DFT results

WSSe/WSSe bilayer in AbA AbA stacking whose lower layer has its S side up and upper layer its S side down, sequence Se-W-S then S-W-Se from the bottom, at 2 GPa vertical pressure, sites listed from the bottom up, capitals for anions / optB86b-vdW (remark: not checked against measurements; sensitive to the choice of valence shells) / total energy (enthalpy under pressure) referenced to AbA BcB stacking 139.08 meV per unit cell / interlayer separation measured between the facing planes of atoms 3.408 Å